First-principles data

formula, space group, method, lowest zone-center optical phonon frequency (negative if imaginary) [cm-1]
MnPd₂Pb, Fm-3m, r2SCAN, 90.75
Nb3TiCN2, Imm2, PET-MAD-S 1.6 (machine-learned potential), 146.7
V₃Mo₃Ge₂, R32, MACE-MPA-0 (machine-learned potential), 96.55
In3BPSb3, R3m, r2SCAN, 31.37